DFT results

Formula & Symmetry & System & Method & Remark & Surface energy [J/m²] \\
\hline
TaMo7 & R-3m & (10-10) surface, 6.4 Å film & DFT-PBEsol & - & 3.45 \\
ScAgTe$_2$(001) surface & No. 113 & film 18.2 angstroms in thickness & HISS+SOC & doubtful: it includes the strain energy of another functional's geometry & 0.35 \\
EuCd$_2$Sb$_2$(10$\bar{1}$1) surface & No. 164 & film 10.7 angstroms in thickness & DFT-PBEsol & - & 0.39 \\
SrPt$_2$As$_2$(010) surface & No. 14 & film 4.5 angstroms in thickness & DFT-r2SCAN & - & 0.63 \\
ilmenite-type MgGeO$_3$(10$\bar{1}$1) surface & - & film 4.1 angstroms in thickness & vdW-DF-cx & doubtful: it includes the strain energy of another functional's geometry & 1.31 \\
Hf$_2$Ni$_2$AlSb(100) surface & No. 122 & film 10.5 angstroms in thickness & HISS+SOC & doubtful: it includes the strain energy of another functional's geometry & 2.18 \\
YSc$_2$S$_3$(10$\bar{1}$0) surface & No. 164 & film 9.6 angstroms in thickness & DFT-PBEsol & - & 1.35 \\
La$_2$PdAs(110) surface & No. 63 & film 8.1 angstroms in thickness & vdW-DF-cx & doubtful: it includes the strain energy of another functional's geometry & 1.33 \\
V2Ru & P-3m1 & (11-20) surface, 10.3 Å film & DFT-PBEsol & - & 3.03 \\
RhPt$_4$Al$_5$(110) surface & No. 83 & film 14.3 angstroms in thickness & MACE-MPA-0 (machine-learned potential) & - & 1.62 \\
RbCaSb(100) surface & No. 129 & film 8.0 angstroms in thickness & vdW-DF3-opt2 & doubtful: it includes the strain energy of another functional's geometry & 0.52 \\
LiCN(110) surface & No. 62 & film 10.1 angstroms in thickness & PBEsol+D3(BJ) & doubtful: it includes the strain energy of another functional's geometry & 0.35 \\
HfPo & P63/mmc & (11-20) surface, 9.3 Å film & r2SCAN+SOC & doubtful: it includes the strain energy of another functional's geometry & 0.61 \\
HoMn$_2$Si$_2$(100) surface & No. 139 & film 3.8 angstroms in thickness & DFT-r2SCAN & doubtful: the cell isn't fully relaxed & 1.83 \\
CdGa$_2$GeO$_6$(001) surface & No. 15 & film 10.5 angstroms in thickness & DFT-r2SCAN & - & 1.08 \\
WCr(001) surface & No. 129 & film 6.0 angstroms in thickness & r2SCAN+rVV10 & doubtful: it includes the strain energy of another functional's geometry & 4.32 \\
Mn$_2$Fe$_3$(100) surface & No. 12 & film 11.5 angstroms in thickness & MEAM (force field) & - & 1.86 \\
Y$_3$Te$_2$Se(001) surface & No. 139 & film 9.1 angstroms in thickness & DFT-r2SCAN & - & 0.24 \\
Ag$_3$CuAl$_2$(110) surface & No. 99 & film 8.6 angstroms in thickness & DFT-PBEsol & - & 1.11 \\
La$_2$AgCu(110) surface & No. 123 & film 5.2 angstroms in thickness & r2SCAN+SOC & - & 0.84 \\
LaTaSi$_3$(11$\bar{2}$0) surface & No. 194 & film 6.2 angstroms in thickness & optB88-vdW & doubtful: it includes the strain energy of another functional's geometry & 1.65 \\
zinc-blende CdSe & F-43m & (110) surface, 6.5 Å film & DFT (LDA) & - & 0.46 \\
Ni$_7$GaAs$_2$(100) surface & No. 139 & film 7.2 angstroms in thickness & DFT (LDA) & doubtful: it includes the strain energy of another functional's geometry & 1.80 \\
Ti$_3$Nb$_2$C$_4$(001) surface & No. 12 & film 6.5 angstroms in thickness & DFT-r2SCAN & - & 2.54 \\